At the rVV10 level, ordered CdCl1.5Br0.5 [Pmm2] shows a computed energy gap of 2.17 eV.
According to r²SCAN, CaLiRbTe2 [I-4m2] has a computed energy gap of 2.76 eV.